DFT-r2SCAN predicts that NaLuS2 in R-3m has a crystallographic density D_x of 5.04 g/cm³, an energy relative to the most stable decomposition products of -175 meV atom⁻¹ and a cohesive energy E_c of 4.93 eV/atom. r²SCAN+U predicts that Ca2CoFeO5 in Ima2 has a crystallographic density D_x of 4.12 g/cm³ and an energy relative to the most stable decomposition products of 27 meV atom⁻¹. r²SCAN+rVV10 predicts that Li2MnO2 in P-3m1 has a crystallographic density D_x of 3.72 g/cm³, an energy relative to the most stable decomposition products of 39 meV atom⁻¹ and a cohesive energy E_c of 4.44 eV/atom. r²SCAN+rVV10 gives MgGeO2(OH)2 in P21/c a crystallographic density D_x of 4.41 g/cm³, an energy relative to the most stable decomposition products of 13 meV atom⁻¹ and a cohesive energy E_c of 4.64 eV/atom. DFT-PBE gives Cs3Au3Sb2 in R-3m a crystallographic density D_x of 6.52 g/cm³, an energy relative to the most stable decomposition products of -99 meV atom⁻¹ and a cohesive energy E_c of 2.58 eV/atom. DFT-r2SCAN gives KNaMgO2 in C2/c a crystallographic density D_x of 2.60 g/cm³, an energy relative to the most stable decomposition products of 8 meV atom⁻¹ and a cohesive energy E_c of 3.81 eV/atom. DFT-PBE gives TlAgV2O6 in C2/c a crystallographic density D_x of 5.11 g/cm³, an energy relative to the most stable decomposition products of -13 meV atom⁻¹ and a cohesive energy E_c of 5.25 eV/atom. DFT-PBE predicts that AcSbTe in Pnma has a crystallographic density D_x of 7.63 g/cm³, an energy relative to the most stable decomposition products of 18 meV atom⁻¹ and a cohesive energy E_c of 4.17 eV/atom. DFT-PBE gives MgNiAl2 in Cmcm a crystallographic density D_x of 3.57 g/cm³, an energy relative to the most stable decomposition products of 15 meV atom⁻¹, a cohesive energy E_c of 3.65 eV/atom and a D(E_F) of 0.35 per eV per atom. Experimentally, Ba3GaSb3 (Pnma) has a density of 5.28 g/cm³ (orthorhombic, calculated from X-ray cell). r²SCAN+rVV10 gives Ba3GaSb3 in Pnma a crystallographic density D_x of 5.25 g/cm³, an energy relative to the most stable decomposition products of -30 meV atom⁻¹ and a cohesive energy E_c of 3.71 eV/atom. DFT-r2SCAN predicts that MnCoRhIr in P4/mmm has a crystallographic density D_x of 12.79 g/cm³, a cohesive energy E_c of 5.30 eV/atom and a D(E_F) of 0.65 per eV per atom. r²SCAN+D4 gives Se6Br3Cl in P1 a crystallographic density D_x of 4.23 g/cm³ and an energy relative to the most stable decomposition products of 1 meV atom⁻¹. DFT-PBEsol predicts that La3Ni10H17 in P-31m has a crystallographic density D_x of 6.61 g/cm³ and a D(E_F) of 0.25 per eV per atom. DFT-PBE predicts that CuPdO2 in Pmmm has a crystallographic density D_x of 6.94 g/cm³, an energy relative to the most stable decomposition products of 27 meV atom⁻¹, a cohesive energy E_c of 3.88 eV/atom and a D(E_F) of 0.57 per eV per atom. r²SCAN+rVV10 gives Rb5(AsO4)(ClO4)2 in R3m a crystallographic density D_x of 3.47 g/cm³, an energy relative to the most stable decomposition products of 59 meV atom⁻¹ and a cohesive energy E_c of 3.39 eV/atom. r²SCAN+D4 predicts that W3TeI4 in P-1 has a crystallographic density D_x of 7.93 g/cm³ and an energy relative to the most stable decomposition products of 70 meV atom⁻¹. DFT-r2SCAN predicts that Th2Co15Zn2 in R-3m has a crystallographic density D_x of 9.81 g/cm³, an energy relative to the most stable decomposition products of 27 meV atom⁻¹, a cohesive energy E_c of 4.57 eV/atom and a D(E_F) of 0.65 per eV per atom. r²SCAN+rVV10 gives La2TeI2 in P-3m1 a crystallographic density D_x of 5.65 g/cm³, an energy relative to the most stable decomposition products of -4 meV atom⁻¹, a cohesive energy E_c of 4.51 eV/atom and a D(E_F) of 0.54 per eV per atom. r²SCAN+rVV10 predicts that LiBa3Cu2P3 in P-62m has a crystallographic density D_x of 5.00 g/cm³, an energy relative to the most stable decomposition products of 19 meV atom⁻¹ and a cohesive energy E_c of 3.97 eV/atom. r²SCAN+rVV10 gives Ba2YAlSe5 in P21/m a crystallographic density D_x of 4.85 g/cm³, an energy relative to the most stable decomposition products of 84 meV atom⁻¹ and a cohesive energy E_c of 4.85 eV/atom. r²SCAN+rVV10 predicts that Co2O2(SO4)·3H2O in P1 (no spin) has a crystallographic density D_x of 3.02 g/cm³ and a cohesive energy E_c of 4.14 eV/atom. DFT-r2SCAN gives LaNi4PdAs3 in Cmcm a crystallographic density D_x of 8.33 g/cm³, an energy relative to the most stable decomposition products of 44 meV atom⁻¹, a cohesive energy E_c of 4.53 eV/atom and a D(E_F) of 0.68 per eV per atom. DFT-r2SCAN predicts that Fe5Be2P in I4/mmm has a crystallographic density D_x of 6.51 g/cm³, an energy relative to the most stable decomposition products of 161 meV atom⁻¹, a cohesive energy E_c of 4.35 eV/atom and a D(E_F) of 0.49 per eV per atom. Experimentally, CrF4 (amorphous) has a density of 2.89 g/cm³. r²SCAN+rVV10 predicts that alpha-CrF4 in P42/mnm has a crystallographic density D_x of 3.57 g/cm³, an energy relative to the most stable decomposition products of 9 meV atom⁻¹ and a cohesive energy E_c of 4.18 eV/atom. DFT-PBE predicts that Hf2RhPd2Si2 in Pbam has a crystallographic density D_x of 10.77 g/cm³, an energy relative to the most stable decomposition products of 64 meV atom⁻¹, a cohesive energy E_c of 5.91 eV/atom and a D(E_F) of 0.79 per eV per atom. Experiment gives FeCl2 (hexagonal, R-3m) a density of 3.16 g/cm³ (298 K). r²SCAN+U+rVV10 gives FeCl2 in Pnnm a crystallographic density D_x of 3.40 g/cm³ and an energy relative to the most stable decomposition products of 13 meV atom⁻¹. DFT-r2SCAN predicts that AgSc3Ru2Te3 in Imm2 has a crystallographic density D_x of 7.13 g/cm³, an energy relative to the most stable decomposition products of 228 meV atom⁻¹ and a cohesive energy E_c of 4.53 eV/atom. r²SCAN+rVV10 predicts that Cs2ReF6 in P-3m1 has a crystallographic density D_x of 5.74 g/cm³, an energy relative to the most stable decomposition products of -73 meV atom⁻¹ and a cohesive energy E_c of 4.49 eV/atom. r²SCAN+U predicts that KMnScF6 in P4/nmm has a crystallographic density D_x of 2.99 g/cm³ and an energy relative to the most stable decomposition products of 3 meV atom⁻¹. DFT-PBE gives LiVMoCl6 in Fdd2 a crystallographic density D_x of 3.04 g/cm³, an energy relative to the most stable decomposition products of 132 meV atom⁻¹ and a cohesive energy E_c of 3.63 eV/atom. r²SCAN+rVV10 predicts that Rb2CuInCl6 in Fmm2 has a crystallographic density D_x of 3.48 g/cm³, an energy relative to the most stable decomposition products of 51 meV atom⁻¹ and a cohesive energy E_c of 3.27 eV/atom. DFT-r2SCAN gives RbNaMoO4 in P3 a crystallographic density D_x of 3.68 g/cm³, an energy relative to the most stable decomposition products of 17 meV atom⁻¹ and a cohesive energy E_c of 4.93 eV/atom.